crystal	symmetry	method	reflectance at 450 nm [%]	reflectance at 550 nm [%]	reflectance at 633 nm [%]	reflectance at 650 nm [%]
Sr3YSn12	P4/mmm	r2SCAN	75	82	82	82
CaAgTl	P-6m2	r2SCAN	67	63	53	55
YAu2Si	Pnma	r2SCAN	53	52	51	51
MoAs2	C2/m	r2SCAN	50	45	46	46
Mg2Ni2Ga3	C2/m	r2SCAN	51	57	56	56
La2Pt3Ge	Fmmm	r2SCAN	44	42	52	54
Ba6AgAu5	Immm	r2SCAN	41	32	37	39
YNi4Pt	Cmmm	r2SCAN	58	60	62	63